β-silicon nitride(0001) surface, 7.3 Å film
functional: PBE
electron affinity: 3.82 eV
observed: Si3N4 (amorphous): electron affinity 2 eV

cubic indium nitride(1 1 0) surface, 7.1 Å film
functional: PBE
electron affinity: 4.66 eV
observed: InN (P63mc): electron affinity 5.8 eV (approximate value)

GeSi2(0 0 1) surface (C2/m), 13.5 Å film, hydrogen-capped
functional: PBE
electron affinity: 3.74 eV

BeCdSSe(11-20) surface (R3m), 3.9 Å film
functional: PBE
electron affinity: 3.43 eV